Computed values

With DFT (r2SCAN), we obtain for an In atom (bonded to 6 O; 2.66 Å from the defect) at interstitial H (charge +1; as a hydroxyl; nearest metals Ga at 2.6 Å, In at 2.7 Å, In at 2.7 Å, Zn at 3.2 Å and Ga at 3.2 Å) in amorphous In-Ga-Zn oxide (In:Ga:Zn = 2:3:1) (remark: such values missed their lab check, which had only other elements; a learned potential made the glass; includes a lasting rearrangement of the glass) an indium-115 quadrupolar coupling C_Q of 119 MHz and an EFG asymmetry parameter η of 0.33. Calculations on an In atom (bonded to 6 O; 3.67 Å from the defect) at an O vacancy with one H 2.3 Å away (charge -1; as H on metal; the missing O was bonded to 2 In and 2 Ga; the metals nearest to the vacant site are In at 1.8 Å, Ga at 2.2 Å, In at 2.4 Å, Ga at 2.4 Å and In at 2.8 Å) in amorphous InGaZnO_x (In/Ga/Zn molar ratio 3/2/1) with HSE06 on r²SCAN geometries (remark: such values missed their lab check, which had only other elements; a learned potential made the glass; metals trap two of the electrons, and in HSE06 such forms are almost never as stable as charge +1) yield an indium-115 quadrupolar coupling C_Q of 128 MHz. With LAK on r²SCAN geometries, we obtain for an In atom (with a share of the trapped electrons; neighbours O at 2.13, 2.27, 2.28, 2.34 and 2.43 Å; nearest metal In at 2.88 Å; 1.66 Å from the defect) at an O vacancy (charge 0; the missing O was bonded to 3 In; nearest metals In at 1.3 Å, In at 1.7 Å, In at 3.4 Å, Zn at 3.5 Å and In at 3.5 Å) in amorphous indium zinc oxide with an atomic In:Zn ratio of 2:1 (remark: such values missed their lab check, which had only other elements; a learned potential made the glass; the structure isn't a minimum in HSE06; it may ionize in a larger cell; includes a lasting rearrangement of the glass) an indium-115 quadrupolar coupling C_Q of -107 MHz and an EFG asymmetry parameter η of 0.61. Calculations on an In atom (bonded to 5 O; 3.98 Å from the defect) at an O vacancy (charge +2; the missing O was bonded to 2 In and 1 Ga; nearest metals In at 2.2 Å, Ga at 2.8 Å, In at 3.0 Å, Zn at 3.2 Å and Ga at 3.3 Å) in amorphous InGaZnO_x (In/Ga/Zn molar ratio 1/3/2) with LAK on r²SCAN geometries (remark: such values missed their lab check, which had only other elements; a learned potential made the glass) yield an indium-115 quadrupolar coupling C_Q of 253 MHz. Calculations on an In atom (neighbours O at 2.07, 2.14, 2.16 and 2.20 Å; H at 1.80 Å; nearest metal Ga at 3.03 Å; 1.8 Å from the defect) at an O vacancy holding two H (charge 0; as two H on metals; the missing O was bonded to 3 In; nearest metals In at 1.9 Å, In at 2.1 Å, In at 2.3 Å, In at 3.1 Å and Ga at 3.4 Å) in amorphous InGaZnO_x (In/Ga/Zn molar ratio 2/1/1) with HSE06 on r²SCAN geometries (remark: such values missed their lab check, which had only other elements; a learned potential made the glass) yield an indium-115 quadrupolar coupling C_Q of -257 MHz and an EFG asymmetry parameter η of 0.66. With LAK on r²SCAN geometries, we obtain for an In atom (with a share of the trapped electrons; neighbours O at 2.06, 2.15, 2.30 and 2.40 Å; H at 1.75 Å; nearest metal Ga at 3.24 Å; 1.75 Å from the defect) at an O vacancy with one H 2.7 Å away (charge -1; as H on metal; the missing O was bonded to 3 In; the metals nearest to the vacant site are Ga at 1.6 Å, In at 2.1 Å, In at 2.1 Å, In at 2.2 Å and In at 3.9 Å) in amorphous InGaZnO_x (In/Ga/Zn molar ratio 10/1/1) (remark: such values missed their lab check, which had only other elements; a learned potential made the glass; it may ionize in a larger cell; metals trap two of the electrons, and in HSE06 such forms are almost never as stable as charge +1) an indium-115 quadrupolar coupling C_Q of -473 MHz and an EFG asymmetry parameter η of 0.31. With DFT (r2SCAN), we obtain for an In atom (bonded to 5 O; 3.96 Å from the defect) at interstitial H (charge +1; as a hydroxyl; nearest metals Zn at 2.4 Å, Zn at 2.4 Å, In at 2.6 Å, Ga at 2.7 Å and In at 2.9 Å) in amorphous In-Ga-Zn oxide (In:Ga:Zn = 5:1:6) (remark: such values missed their lab check, which had only other elements; a learned potential made the glass) an indium-115 quadrupolar coupling C_Q of 137 MHz and an EFG asymmetry parameter η of 0.33. With LAK on r²SCAN geometries, we obtain for an In atom (bonded to 6 O; 3.74 Å from the defect) at interstitial H (charge -1; as H on metal; nearest metals Zn at 1.7 Å, Zn at 1.7 Å, In at 3.2 Å, In at 3.2 Å and Zn at 3.5 Å) in amorphous In-Ga-Zn oxide (In:Ga:Zn = 2:1:2) (remark: such values missed their lab check, which had only other elements; a learned potential made the glass; usually not the lowest form at this charge) an indium-115 quadrupolar coupling C_Q of 281 MHz. With DFT (r2SCAN), we obtain for an In atom (bonded to 5 O; 3.16 Å from the defect) at interstitial H (charge +1; as a hydroxyl; nearest metals In at 2.6 Å, In at 2.7 Å, In at 2.7 Å, In at 2.9 Å and In at 2.9 Å) in amorphous In2O3 (remark: such values missed their lab check, which had only other elements; a learned potential made the glass) an indium-115 quadrupolar coupling C_Q of 273 MHz and an EFG asymmetry parameter η of 0.60. With LAK on r²SCAN geometries, we obtain for an In atom (bonded to 6 O; 3.06 Å from the defect) at interstitial H (charge +1; as a hydroxyl; nearest metals Ga at 2.4 Å, In at 2.6 Å, In at 2.7 Å, In at 2.8 Å and In at 3.1 Å) in amorphous indium gallium oxide with an atomic In:Ga ratio of 3:1 (remark: such values missed their lab check, which had only other elements; a learned potential made the glass) an indium-115 quadrupolar coupling C_Q of 132 MHz. With LAK on r²SCAN geometries, we obtain for an In atom (bonded to 6 O; 3.40 Å from the defect) at an O vacancy with one H 4.4 Å away (charge +1; as H on metal; the missing O was bonded to 2 Ga and 1 Zn; the metals nearest to the vacant site are Ga at 1.8 Å, Ga at 2.0 Å, Zn at 2.7 Å, Zn at 2.9 Å and Zn at 3.2 Å) in melt-quenched amorphous InGaZnO4 (quench rate 3 K/ps) (remark: such values missed their lab check, which had only other elements; a learned potential made the glass) an indium-115 quadrupolar coupling C_Q of -135 MHz. With LAK on r²SCAN geometries, we obtain for an In atom (with a share of the trapped electrons; neighbours O at 2.05, 2.23, 2.31 and 2.41 Å; nearest metal In at 2.70 Å; 3.71 Å from the defect) at interstitial H (charge -1; as a hydroxyl; nearest metals Ga at 2.3 Å, Ga at 2.6 Å, In at 2.6 Å, In at 2.9 Å and Ga at 3.1 Å) in amorphous indium gallium oxide with an atomic In:Ga ratio of 1:1 (remark: such values missed their lab check, which had only other elements; a learned potential made the glass; metals trap two of the electrons, and in HSE06 such forms are almost never as stable as charge +1; includes a lasting rearrangement of the glass) an indium-115 quadrupolar coupling C_Q of -458 MHz and an EFG asymmetry parameter η of 0.40. With HSE06 on r²SCAN geometries, we obtain for an In atom (bonded to 5 O at 2.05 to 2.50 Å) in amorphous InGaZnO_x (In/Ga/Zn molar ratio 4/1/1) (defect-free, quenched sample 6) (remark: such values missed their lab check, which had only other elements; a learned potential made the glass) an indium-115 quadrupolar coupling C_Q of -324 MHz. Calculations on an In atom (bonded to 6 O; 2.63 Å from the defect) at interstitial H (charge +1; as a hydroxyl; nearest metals Ga at 2.4 Å, In at 2.6 Å, Ga at 2.7 Å, In at 2.7 Å and Ga at 2.8 Å) in amorphous indium gallium oxide with an atomic In:Ga ratio of 2:1 with HSE06 on r²SCAN geometries (remark: such values missed their lab check, which had only other elements; a learned potential made the glass) yield an indium-115 quadrupolar coupling C_Q of 186 MHz. Calculations on an In atom (bonded to 5 O; to 6 O without the defect; 3.57 Å from the defect) at an O vacancy holding one H (charge -1; as H on metal; the missing O was bonded to 2 In and 1 Ga; nearest metals In at 1.9 Å, Ga at 1.9 Å, In at 2.4 Å, Zn at 2.6 Å and Zn at 3.3 Å) in amorphous InGaZnO_x (In/Ga/Zn molar ratio 2/1/3) with HSE06 on r²SCAN geometries (remark: such values missed their lab check, which had only other elements; a learned potential made the glass; it may ionize in a larger cell; metals trap two of the electrons, and in HSE06 such forms are almost never as stable as charge +1) yield an indium-115 quadrupolar coupling C_Q of 171 MHz. Calculations on an In atom (bonded to 6 O; 2.72 Å from the defect) at interstitial H (charge -1; as a hydroxyl; nearest metals In at 2.5 Å, In at 2.5 Å, In at 2.7 Å, Zn at 2.8 Å and In at 2.9 Å) in amorphous indium zinc oxide with an atomic In:Zn ratio of 1:1 with LAK on r²SCAN geometries (remark: such values missed their lab check, which had only other elements; a learned potential made the glass; it may ionize in a larger cell; metals trap two of the electrons, and in HSE06 such forms are almost never as stable as charge +1) yield an indium-115 quadrupolar coupling C_Q of 192 MHz. Calculations on an In atom (bonded to 5 O; 3.81 Å from the defect) at an O vacancy holding one H (charge +1; as H on metal; the missing O was bonded to 1 In and 3 Zn; nearest metals Zn at 1.8 Å, Zn at 1.8 Å, Zn at 2.0 Å, In at 2.4 Å and Ga at 3.6 Å) in amorphous InGaZnO_x (In/Ga/Zn molar ratio 1/1/4) with LAK on r²SCAN geometries (remark: such values missed their lab check, which had only other elements; a learned potential made the glass) yield an indium-115 quadrupolar coupling C_Q of 230 MHz. Calculations on an In atom (bonded to 6 O at 2.12 to 2.39 Å) in amorphous indium gallium oxide with an atomic In:Ga ratio of 1:2 (defect-free, quenched sample 3) with DFT (r2SCAN) (remark: such values missed their lab check, which had only other elements; a learned potential made the glass; the sign means little, as η is near 1) yield an indium-115 quadrupolar coupling C_Q of 139 MHz and an EFG asymmetry parameter η of 0.99. With HSE06 on r²SCAN geometries, we obtain for an In atom (with a share of the trapped electrons; neighbours O at 2.16, 2.24, 2.28, 2.31 and 2.34 Å; nearest metal In at 3.15 Å; 1.87 Å from the defect) at an O vacancy (charge 0; the missing O was bonded to 4 In; nearest metals In at 1.8 Å, In at 1.9 Å, In at 1.9 Å, In at 3.6 Å and In at 3.7 Å) in amorphous InGaZnO_x (In/Ga/Zn molar ratio 5/1/3) (remark: such values missed their lab check, which had only other elements; a learned potential made the glass) an indium-115 quadrupolar coupling C_Q of 126 MHz and an EFG asymmetry parameter η of 0.67. Calculations on an In atom (neighbours O at 2.08, 2.13, 2.21, 2.30 and 2.30 Å; H at 2.09 Å; nearest metal Zn at 3.16 Å; 2.07 Å from the defect) at an O vacancy holding two H (charge 0; as two H on metals; the missing O was bonded to 4 In; nearest metals In at 2.1 Å, In at 2.2 Å, In at 2.5 Å, In at 2.5 Å and Ga at 3.6 Å) in amorphous In-Ga-Zn oxide (In:Ga:Zn = 3:1:2) with DFT (r2SCAN) (remark: such values missed their lab check, which had only other elements; a learned potential made the glass) yield an indium-115 quadrupolar coupling C_Q of 225 MHz and an EFG asymmetry parameter η of 0.69. With DFT (r2SCAN), we obtain for an In atom (bonded to 5 O; 3.81 Å from the defect) at an O vacancy (charge +2; the missing O was bonded to 3 In and 1 Zn; nearest metals In at 2.2 Å, In at 2.3 Å, Zn at 2.7 Å, In at 2.7 Å and In at 3.4 Å) in amorphous indium zinc oxide with an atomic In:Zn ratio of 5:1 (remark: such values missed their lab check, which had only other elements; a learned potential made the glass; the sign means little, as η is near 1) an indium-115 quadrupolar coupling C_Q of 175 MHz and an EFG asymmetry parameter η of 0.93. Calculations on an In atom (bonded to 5 O; 3.83 Å from the defect) at interstitial H (charge -1; as H on metal; nearest metals In at 1.9 Å, In at 2.0 Å, Zn at 2.7 Å, Ga at 2.9 Å and In at 3.4 Å) in amorphous In-Ga-Zn oxide (In:Ga:Zn = 3:1:1) with HSE06 on r²SCAN geometries (remark: such values missed their lab check, which had only other elements; a learned potential made the glass; usually not the lowest form at this charge) yield an indium-115 quadrupolar coupling C_Q of 119 MHz. With DFT (r2SCAN), we obtain for an In atom (with a share of the trapped electrons; neighbours O at 2.10, 2.21, 2.22 and 2.64 Å; nearest metal Zn at 2.60 Å; 1.75 Å from the defect) at an O vacancy with one H 3.1 Å away (charge -1; as H on metal; the missing O was bonded to 2 Ga and 1 Zn; the metals nearest to the vacant site are In at 1.8 Å, Zn at 2.1 Å, Ga at 2.7 Å, In at 3.0 Å and Ga at 3.1 Å) in amorphous InGaZnO_x (In/Ga/Zn molar ratio 1/1/2) (remark: such values missed their lab check, which had only other elements; a learned potential made the glass; it may ionize in a larger cell; metals trap two of the electrons, and in HSE06 such forms are almost never as stable as charge +1; the sign means little, as η is near 1) an indium-115 quadrupolar coupling C_Q of -306 MHz and an EFG asymmetry parameter η of 0.96. Calculations on an In atom (bonded to 4 O and 1 H; to 5 O without the defect; 1.82 Å from the defect) at an O vacancy holding one H (charge -1; as H on metal; the missing O was bonded to 1 In and 3 Zn; nearest metals Zn at 1.7 Å, Zn at 1.9 Å, In at 2.1 Å, Zn at 2.6 Å and Zn at 2.9 Å) in amorphous indium zinc oxide with an atomic In:Zn ratio of 1:5 with LAK on r²SCAN geometries (remark: such values missed their lab check, which had only other elements; a learned potential made the glass; it may ionize in a larger cell; metals trap two of the electrons, and in HSE06 such forms are almost never as stable as charge +1) yield an indium-115 quadrupolar coupling C_Q of -320 MHz. Calculations on an In atom (bonded to 6 O at 2.16 to 2.47 Å) in amorphous InGaZnO_x (In/Ga/Zn molar ratio 1/4/1) (defect-free, quenched sample 4) with DFT (r2SCAN) (remark: such values missed their lab check, which had only other elements; a learned potential made the glass) yield an indium-115 quadrupolar coupling C_Q of 251 MHz and an EFG asymmetry parameter η of 0.66. With DFT (r2SCAN), we obtain for an In atom (bonded to 5 O; to 6 O without the defect; 2.51 Å from the defect) at an O vacancy holding one H (charge +1; as H on metal; the missing O was bonded to 3 In and 2 Zn; nearest metals Zn at 1.9 Å, In at 2.1 Å, In at 2.5 Å, In at 2.7 Å and Zn at 2.7 Å) in amorphous indium zinc oxide with an atomic In:Zn ratio of 1:2 (remark: such values missed their lab check, which had only other elements; a learned potential made the glass) an indium-115 quadrupolar coupling C_Q of -213 MHz and an EFG asymmetry parameter η of 0.86.